monoclinic HfZr2TiSi4 (Pm) / DFT (r2SCAN) (remark: doubtful: the average over energy may be far from the value at the Fermi level itself, and can even change the other way) / average DOS within approximately ±0.4 eV of the Fermi level 0.312 states/eV per atom